DFT results

Within CHGNet 0.3.0 (machine-learned potential), purple plague (AuAl2) (keeping the AuGa2 lattice) is found to have a bulk modulus of 70 GPa.

B3NP2 (Imm2) was studied in GFN1-xTB (tight binding), where its bulk modulus equals 208 GPa.